Relaxed structures from a DFT study of Cl on C's site next to Ti on Si's site in SiC (P63mc); 4H polytype, on the quasi-cubic site of C and the quasi-cubic site of Si

They can include metastable forms, forms that only their symmetry keeps from distorting, and reference structures, such as a clean host or a free molecule. Many lattices were held, and may come from another functional. Learned potentials proposed many of the starting structures, and made any amorphous part.

A supercell with the defect (79 C, 1 Cl, 79 Si and 1 Ti atoms, charge -1, net moment 2 μB), relaxed in HSE06:
160
Lattice="-6.1558 10.6622 0 7.6948 -2.6655 -10.0772 -12.3116 -5.3311 0" pbc="T T T"
Si -7.693 -2.652 -10.065
Si -3.085 -0.006 -10.075
Si -4.594 2.659 -10.064
Cl -10.781 2.675 -8.309
C -6.18 -5.303 -8.196
C -3.061 -5.303 -8.191
C -4.611 -2.672 -8.193
C -1.534 -2.651 -8.183
C 1.518 -2.656 -8.186
C 4.573 -2.662 -8.199
C -7.685 -2.641 -8.176
C -9.269 -0.061 -8.237
C -6.097 -0.028 -8.227
C -3.058 -0.005 -8.183
C 0.005 0.004 -8.187
C 3.079 0.006 -8.185
C -4.609 2.646 -8.179
C -1.538 2.648 -8.186
C -7.645 2.727 -8.229
C 1.536 2.661 -8.183
C -6.152 5.337 -8.184
C -3.093 5.325 -8.192
C -0.026 5.307 -8.199
Si -0.006 -3.555 -7.557
Si -6.173 -3.515 -7.558
Si -3.072 -3.525 -7.559
Si -4.6 -0.897 -7.579
Si 1.536 -0.878 -7.553
Si 4.606 -0.882 -7.557
Si -3.084 1.769 -7.556
Si 0.007 1.77 -7.552
Si 3.089 1.797 -7.56
Si -7.685 4.443 -7.562
Si -4.63 4.419 -7.56
Si -1.567 4.412 -7.565
Si 1.541 4.439 -7.568
Si -3.125 7.1 -7.564
Si -4.624 -5.926 -7.482
Si -1.528 -0.878 -7.548
Si -7.673 -0.812 -7.536
Si -6.193 1.724 -7.535
Si -0.248 6.974 -7.486
Si -8.623 1.426 -7.35
C -7.692 -6.223 -5.669
C -9.233 -3.553 -5.665
C -6.158 -3.555 -5.66
C -3.084 -3.554 -5.669
C -10.773 -0.879 -5.672
C -4.622 -0.895 -5.679
C 1.533 -0.885 -5.653
C -12.331 1.769 -5.663
C -3.075 1.774 -5.662
C 0.002 1.773 -5.652
C -7.696 4.44 -5.66
C -4.619 4.44 -5.661
C -1.545 4.442 -5.675
C -10.774 4.457 -5.661
C -6.161 7.106 -5.665
C -3.083 7.105 -5.674
C -7.693 -0.906 -5.639
C -1.534 -0.884 -5.649
C -9.214 1.768 -5.626
C -6.135 1.781 -5.638
Si -3.09 -0.005 -5.05
Si -10.764 2.66 -5.063
Si 1.542 2.676 -5.052
Si -6.169 -5.32 -5.027
Si -7.697 -2.67 -5.024
Si -4.621 -2.661 -5.04
Si -1.546 -2.666 -5.047
Si -9.224 -0.015 -5.01
Si -6.158 -0.001 -5.038
Si 0 0.004 -4.988
Si 3.08 0.002 -5.048
Si -7.671 2.667 -5.007
Si -4.605 2.665 -5.026
Si -1.54 2.668 -5.048
Si -9.216 5.34 -5.028
Si -6.154 5.331 -5.037
Si -3.083 5.329 -5.043
Si -0.001 5.311 -5.032
Si -4.618 7.994 -5.047
Si -1.559 8.004 -5.027
C -9.208 -5.341 -3.178
C -4.622 -2.668 -3.15
C -10.767 -2.638 -3.179
C -12.313 0.001 -3.153
C -3.107 -0.01 -3.177
C -13.85 2.666 -3.15
C -10.775 2.665 -3.17
C -1.543 2.692 -3.177
C -12.305 5.33 -3.152
C -3.077 5.333 -3.162
C -7.718 7.979 -3.177
C -4.6 7.983 -3.179
C -7.697 -2.672 -3.135
C -9.235 0 -3.132
C -6.162 -0.002 -3.145
C -0.004 0.003 -3.075
C -7.687 2.672 -3.128
C -4.611 2.67 -3.135
C -9.236 5.325 -3.149
C -6.155 5.332 -3.147
Si -10.698 -4.398 -2.533
Si -7.685 -4.446 -2.507
Si -12.31 -1.783 -2.526
Si -9.231 -1.773 -2.504
Si -6.159 -1.777 -2.514
Si -3.079 -1.776 -2.528
Si -13.854 0.886 -2.524
Si -10.775 0.889 -2.52
Si -7.694 0.891 -2.512
Si -4.627 0.888 -2.513
Si -1.615 0.931 -2.533
Si -15.395 3.559 -2.518
Si -12.308 3.555 -2.523
Si -9.235 3.55 -2.518
Si -6.147 3.56 -2.505
Si -3.075 3.566 -2.511
Si -10.77 6.22 -2.516
Si -7.697 6.213 -2.513
Si -4.609 6.217 -2.517
Si -6.159 8.805 -2.534
C -10.531 -4.298 -0.722
C -1.785 1.025 -0.718
C -6.167 8.621 -0.724
C -12.309 -1.779 -0.63
C -6.156 -1.774 -0.619
C -9.209 -1.728 -0.612
Ti -0.003 0.009 -0.603
C -13.849 0.886 -0.636
C -10.779 0.891 -0.625
C -7.704 0.905 -0.619
C -4.673 0.888 -0.618
C -9.243 3.538 -0.625
C -15.388 3.558 -0.625
C -12.3 3.555 -0.634
C -6.156 3.559 -0.614
C -3.092 3.595 -0.617
C -13.79 6.217 -0.623
C -10.758 6.215 -0.622
C -7.72 6.175 -0.62
C -4.596 6.19 -0.63
C -9.237 8.885 -0.631
Si -7.693 -2.671 -0.001
Si -10.737 -2.644 -0.022
Si -12.318 -0.001 -0.008
Si -9.231 0.023 0
Si -6.184 0.002 -0.002
Si -3.122 0.016 -0.03
Si -13.839 2.66 -0.013
Si -7.693 2.673 -0.001
Si -4.616 2.67 -0.003
Si -1.571 2.686 -0.025
Si -9.241 5.307 -0.001
Si -6.15 5.336 0
Si -15.352 5.361 -0.017
Si -10.775 7.993 -0.008
Si -7.701 7.957 -0.029
Si -4.628 7.963 -0.02

A supercell with the defect (79 C, 1 Cl, 79 Si and 1 Ti atoms, charge -1), relaxed in HSE06:
160
Lattice="-6.1558 10.6622 0 7.6948 -2.6655 -10.0772 -12.3116 -5.3311 0" pbc="T T T"
Si -0.038 -5.303 -10.06
Si 1.527 -2.632 -10.071
Si 4.631 -2.617 -10.067
Si -6.171 -0.061 -10.075
Si -3.07 -0.053 -10.064
Si 0.025 -0.004 -10.061
Si 3.084 -0.002 -10.076
Si -7.75 2.68 -10.076
Si 1.575 2.652 -10.06
Si 0.016 5.336 -10.061
Si -3.072 5.648 -9.952
Si -1.058 2.39 -9.864
C -6.152 -5.327 -8.197
C -3.076 -5.332 -8.197
C -7.697 -2.667 -8.204
C -4.612 -2.664 -8.196
C -1.527 -2.66 -8.197
C 1.543 -2.66 -8.181
C 4.621 -2.653 -8.178
C -9.232 0.001 -8.191
C -6.159 -0.008 -8.19
C -3.068 -0.002 -8.181
C 0.01 -0.016 -8.168
C 3.082 0.001 -8.183
C -10.779 2.656 -8.205
C -7.703 2.666 -8.19
C 1.564 2.672 -8.168
C -6.155 5.34 -8.18
C 0.004 5.331 -8.179
C -4.62 2.664 -8.114
C -1.529 2.668 -8.116
C -3.073 5.358 -8.148
Si -4.617 -6.231 -7.573
Si -3.068 -3.55 -7.573
Si -6.16 -3.547 -7.572
Si -7.694 -0.892 -7.56
Si -4.617 -0.886 -7.555
Si -9.235 1.777 -7.561
Si -6.15 1.78 -7.553
Si -7.696 4.44 -7.554
Si -4.627 4.424 -7.551
Si 0.002 7.112 -7.553
Si -0.001 -3.549 -7.548
Si -1.534 -0.895 -7.547
Si 1.544 -0.89 -7.543
Si 4.627 -0.875 -7.54
Si -3.098 1.781 -7.547
Si 0.032 1.763 -7.541
Si 3.09 1.779 -7.548
Si -1.529 4.449 -7.537
Si 1.551 4.442 -7.547
Si -3.075 7.143 -7.521
C -7.675 -6.205 -5.655
C -9.235 -3.555 -5.657
C -6.191 -3.527 -5.703
C -3.051 -3.541 -5.699
C -10.774 -0.889 -5.654
C -7.702 -0.885 -5.668
C -4.621 -0.89 -5.672
C -1.538 -0.888 -5.654
C 1.542 -0.89 -5.655
C -12.316 1.772 -5.662
C -9.234 1.77 -5.669
C -6.171 1.768 -5.653
C -10.768 4.397 -5.705
C -7.696 4.44 -5.672
C -1.54 4.443 -5.652
C -4.619 4.452 -5.654
C -6.154 7.111 -5.655
C -3.073 1.769 -5.649
C 0.011 1.77 -5.643
C -3.077 7.116 -5.647
Si -7.696 -2.657 -5.054
Si -4.62 -2.71 -5.057
Si -10.769 2.659 -5.057
Si -4.622 2.662 -5.053
Si -9.275 5.349 -5.056
Si -9.221 -5.335 -5.042
Si -6.075 -5.284 -5.015
Si -10.767 -2.668 -5.031
Si -1.542 -2.665 -5.044
Si -12.311 0.002 -5.032
Si -9.229 0.003 -5.039
Si -6.154 -0.005 -5.045
Si -3.086 -0.008 -5.04
Si 0.001 -0.003 -5.032
Si -13.845 2.682 -5.04
Si -7.698 2.67 -5.044
Si -1.537 2.658 -5.037
Si -6.165 5.328 -5.041
Si -3.082 5.332 -5.033
Si -4.618 8 -5.029
C -9.258 -5.338 -3.162
C -7.691 -2.653 -3.162
C -4.618 -2.595 -3.158
C -9.23 0.002 -3.151
C -13.866 2.646 -3.163
C -10.763 2.659 -3.168
C -7.693 2.664 -3.15
C -4.617 2.662 -3.158
C -9.175 5.293 -3.159
Si -10.784 6.214 -3.245
C -10.769 -2.665 -3.142
C -12.309 0 -3.145
C -6.158 0.003 -3.148
C -3.077 0.006 -3.147
C -0.009 -0.005 -3.145
C -1.536 2.669 -3.148
C -12.386 5.288 -3.061
C -6.149 5.329 -3.149
C -3.08 5.324 -3.149
C -7.703 7.993 -3.143
C -4.621 7.995 -3.142
Si -10.784 -4.446 -2.521
Si -7.75 -4.424 -2.527
Si -12.308 -1.775 -2.519
Si -9.23 -1.77 -2.518
Si -6.152 -1.767 -2.528
Si -3.084 -1.763 -2.524
Si -13.855 0.879 -2.521
Si -10.764 0.887 -2.519
Si -7.691 0.893 -2.526
Si -4.619 0.889 -2.525
Si -1.541 0.893 -2.525
Si -12.322 3.494 -2.526
Si -9.228 3.549 -2.528
Si -3.081 3.548 -2.524
Si -15.386 3.556 -2.523
Si -6.152 3.551 -2.527
Si -7.687 6.21 -2.523
Si -4.614 6.216 -2.52
Si -6.16 8.88 -2.519
C -12.309 3.306 -0.686
C -14.055 6.342 -0.687
C -10.82 -4.443 -0.627
C -12.311 -1.777 -0.626
C -6.175 -1.754 -0.615
C -9.246 -1.748 -0.622
C -13.867 0.844 -0.628
C -10.752 0.856 -0.624
C -7.686 0.892 -0.627
C -4.617 0.891 -0.621
C -1.54 0.903 -0.628
C -9.238 3.503 -0.632
C -6.135 3.547 -0.63
C -3.08 3.54 -0.628
C -15.381 3.559 -0.625
C -7.633 6.243 -0.627
C -4.597 6.218 -0.627
Cl -10.588 6.322 -0.644
C -9.207 8.933 -0.61
C -6.154 8.883 -0.624
Ti -12.518 5.204 -0.157
Si -13.847 -2.658 -0.003
Si -10.777 -2.664 -0.005
Si -12.307 -0.007 -0.005
Si -9.225 0.005 0
Si -0.019 -0.003 -0.006
Si -3.083 5.311 -0.007
Si -4.613 7.993 -0.002
